Computed values

| Crystal | Symmetry | Case | Method | Remark | Result |
|---|---|---|---|---|---|
| R3m phase of InGaZnO4 with tantalum impurities occupying 6.25% of the zinc lattice sites (7.7×10²⁰ per cm³) | - | crystal with Ga and Zn in separate layers, periodic array of neutral dopants, at the undoped r2SCAN lattice, site symmetry m | r2SCAN | not checked against measurements | lattice strain along c if the cell were freed 0.942 %; lattice strain perpendicular to c if the cell were freed 0.317 %; linear lattice strain per dopant density 6.85 Å³; computed change in the band gap from the dopants' lattice strain alone -0.071 eV |
| SiMe3(NMe2) adsorbed on fluorinated α-Al2O3(1-102), with 8.2 terminal F and 8.2 bridging F per nm² | - | coverage 0.82 per nm², intact | r²SCAN+rVV10 | not checked against measurements; the surface is metastable, as it has a lower form; a bond of the surface opens | adsorption energy (negative if bound) -2.27 eV |
| bare Si0.5Ge0.5(100), with buckled dimers (p(2×2)) | - | recoil ejection of Si from the surface, kick along the outward normal to the Si atom, which has 2 Si-Si and 1 Si-Ge bonds to the surface and lies 0.94 Å below the highest atom, 1.22 nm² cell at 0 K | HSE06 on r²SCAN geometries | not checked against measurements | frozen-atom removal energy (to take neutral Si far away with every atom frozen) 6.32 eV |
| interstitially incorporated Ru in amorphous ZrSiO4 | - | charge +4, Fermi level at mid-gap, mean over cells' lowest sites | HSE06 on r²SCAN geometries | not checked against measurements; a learned potential made the glass | solution energy (against a free Ru atom) -1.55 eV |
| amorphous gallium-zinc oxide (5:1 Ga:Zn) | - | O atom (bonded to 3 Ga at 1.82 to 1.88 Å), defect-free, quenched sample 7 | r2SCAN | such values missed their lab check; a learned potential made the glass | quadrupole coupling C_Q of ¹⁷O 5.40 MHz; field-gradient asymmetry η 0.40 |
| FeF3(01-12) at its fivefold site | - | reaction Fe* + 3 F* + 3 Hhfac(g) → Fe vacancy + Fe(hfac)3(g) + 3 HF(g) at a top Fe atom (originally bonded to 5 F), 1.33 nm² cell | rev-vdW-DF2//r²SCAN+rVV10 | r2SCAN+rVV10 missed its lab check on which materials etch; another spin state is close in energy | overall reaction energy per atom removed 2.65 eV |
| H2O adsorbate on RuSi(110) in the CsCl structure, terminated by both Ru and Si, carrying 13.4 preadsorbed O per nm² | - | 0.97 nm² cell | rev-vdW-DF2 | the surface itself rearranges; the layer has a lower arrangement that the search missed; may include a further rebuilding of the surface | shortest bond from adsorbate O to surface Si 1.89 Å; O-H bond length within the adsorbate 0.98 Å |
| the reaction CCH2CH2CCCHCHC* → CCH2CH2C* + CCHCHC* on Ir(111) precovered with 3.9 N per nm² | - | 1.03 nm² cell | harmonic transition-state theory on RPBE//rev-vdW-DF2 | - | log10 of the forward rate constant in s⁻¹ (200 °C) -4.1; log10 of the forward rate constant in s⁻¹ (300 °C) -1.0; log10 of the forward rate constant in s⁻¹ (400 °C) 1.1; log10 of the backward rate constant in s⁻¹ (300 °C, per site at unit coverages) -0.7 |
| adsorbate-free Rh(111) | - | band of the Co-C stretch of C bonded to Co, O and three Rh (mixed with the skeletal bend at Rh bonded to C, O and 9 Rh; the lower in wavenumber of 2 such; one mode per cell) at the reacting site after the step CoCp(CO)2 → Co(C5H5)(CO)* + CO*, 1.0 nm² cell | r²SCAN+rVV10 | the product may have lower forms | mean length of the stretching bonds 1.824 Å; Cartesian force constant between the bond's two atoms (along the bond) 8.3 eV/Å²; share of the named motion in the band 21 % |
| free-standing (111) slab of polar orthorhombic (Pca21) ZrO2 with 6 cation layers | - | polar axis c, with 1 × (OH⁻ added on the positive face and H⁺ added on the negative face), doped with 2 Gd for Zr and 1 O vacancy per 46 Å² cell, dopants in the middle layers | LDA on r²SCAN+rVV10 geometries | not checked against measurements; the doped film is only metastable; sensitive to the arrangement of H; its sign can depend on which middle layer the dopants took | change on doping in the vacuum-level step (polarization's positive face minus polarization's negative face) 0.53 eV |
| SiH2I2 on 4H-SiC(0001) terminated by one H atom per surface Si atom | - | coverage 1.02 per nm², intact | r²SCAN+rVV10 | - | net Bader charge on the adsorbate 0.01 e; vacuum level shift on adsorption -0.04 eV |
| ferroelectric LiNbO3 | R3c | Pt on Nb's site | DD-RSH-CAM | this charge state isn't settled | distance from the Pt atom to its nearest neighbour, O (charge -2) 2.00 Å; displacement of the Pt atom from the lattice site (charge -2) 0.16 Å; distance from the Pt atom to its nearest neighbour, O (charge -3) 2.16 Å; displacement of the Pt atom from the lattice site (charge -3) 0.15 Å; distance from the Pt atom to its nearest neighbour, O (charge -5) 2.00 Å; displacement of the Pt atom from the lattice site (charge -5) 0.15 Å |
| the reaction Mo(CH2CHCH2)Cp(CO)2* → Mo(CH2CHCH2)Cp(CO)* + CO* on Mo(110) precovered with 4.6 O per nm² | - | 1.75 nm² cell | r²SCAN+rVV10//rev-vdW-DF2 | the same calculation in rev-vdW-DF2 missed its lab check on clean surfaces' barriers | activation barrier from the adsorbed reactant 0.46 eV |
| (101) face of α-cristobalite (SiO2) bearing 4.9 single silanols (≡Si–OH) per square nanometre | - | reaction Ge-O-H* + TiCl4 → Ge-O-TiCl3* + HCl (next cycle's ligand exchange; following O-H* + GeCl4 → O-GeCl3* + HCl and then O-GeCl3* + H2O → O-GeCl2(OH)* + HCl and then O-GeCl2(OH)* + H2O → O-GeCl(OH)2* + HCl and then O-GeCl(OH)2* + H2O → O-Ge(OH)3* + HCl; the grafted Ge is bonded to one O of the surface), 1.63 nm² cell | transition-state theory on r²SCAN+rVV10 | this method missed its lab check on barriers | log10 of the rate constant of crossing the barrier in s⁻¹ (from the adsorbed state, 300 °C) 7.7; log10 of the rate constant of crossing the barrier in s⁻¹ (from the adsorbed state, 400 °C) 8.5 |
| aluminum nitride | - | complex formed by a Mg dopant on an Al site and an Y dopant on an Al site, charge +1, spin 1, about C1 symmetry, nucleus: Mg with 4 N at 1.96 to 2.11 Å, part of the defect, 2.1 Å from the atom with the most spin | DD-PBE0 on HSE06 geometries | - | quadrupole coupling eQVzz/h of ²⁵Mg -16.5 MHz; net spin on the atom (in its Voronoi cell) 0.034 electrons |
| tetragonal Nb4N3 | I4/mmm | vacancy-mediated Ti diffusion, on Nb's site, paired with a vacancy of Nb, rich limits set by the pure elements or spontaneous vacancies, ignoring other compounds | r2SCAN | this method missed its lab check; diffusion in real samples may be far faster | activation energy of diffusion with equilibrium vacancies (Nb-rich) 5.17 eV; activation energy of diffusion with equilibrium vacancies (N-rich) 3.54 eV |